* cubic TiMnCoGe (space group F4̄3m): DFT-r2SCAN average on-site harmonic force constant for titanium 217 N/m, average on-site harmonic force constant for manganese 234 N/m, average on-site harmonic force constant for cobalt 189 N/m, average on-site harmonic force constant for germanium 191 N/m
* K6Pb2O5 (space group P-1): DFT-r2SCAN average on-site harmonic force constant for potassium 44 N/m, average on-site harmonic force constant for lead 210 N/m, average on-site harmonic force constant for oxygen 103 N/m
* rhombohedral bismuth ferrite: r²SCAN+U average on-site harmonic force constant for bismuth 173 N/m, average on-site harmonic force constant for iron 234 N/m, average on-site harmonic force constant for oxygen 153 N/m
* CrAsTe (space group Pca21): DFT-r2SCAN average on-site harmonic force constant for chromium 148 N/m, average on-site harmonic force constant for arsenic 133 N/m, average on-site harmonic force constant for tellurium 135 N/m
* monoclinic C₆H₈MnO₄ (space group C2/c): r²SCAN+rVV10 average on-site harmonic force constant for manganese 144 N/m, average on-site harmonic force constant for hydrogen 225 N/m, average on-site harmonic force constant for carbon 817 N/m, average on-site harmonic force constant for oxygen 406 N/m
* α-lead(II) oxide (space group P4/nmm): r²SCAN+rVV10 average on-site harmonic force constant for lead 155 N/m, average on-site harmonic force constant for oxygen 124 N/m
* oxammite ((NH₄)₂C₂O₄·H₂O): r²SCAN+rVV10 average on-site harmonic force constant for carbon 856 N/m, average on-site harmonic force constant for hydrogen 247 N/m, average on-site harmonic force constant for oxygen 434 N/m, average on-site harmonic force constant for nitrogen 988 N/m
* cubic Zr₉Co₇In₁₄ (space group Fm3̄m): DFT-r2SCAN average on-site harmonic force constant for zirconium 143 N/m, average on-site harmonic force constant for cobalt 119 N/m, average on-site harmonic force constant for indium 96 N/m